First-principles data

[r²SCAN+rVV10 and r²SCAN] Ga2TeSe2 in I41md, tetragonal: strongest infrared line wavenumber = 201 cm⁻¹, I_IR of the strongest band = 463 km/mol, sum of IR intensities = 808 km/mol, highest polar longitudinal optical phonon frequency = 295 cm⁻¹